Computed values

Fm-3m Au(100) on R-3m AgInO2(01-12) by r²SCAN+rVV10 (remark: this method failed a lab check: work of separation) -> W$_{sep}$ 1.24 J m-2
monolayer ZrS3 on Ni(111) by r²SCAN+rVV10 (remark: the sheet didn't stay whole) -> W$_{ad}$ (unrelaxed) 2.37 J m-2, interlayer distance 1.86 Å, work function Φ of the contact 5.03 eV, shift of the vacuum level caused by the 2D overlayer -0.138 eV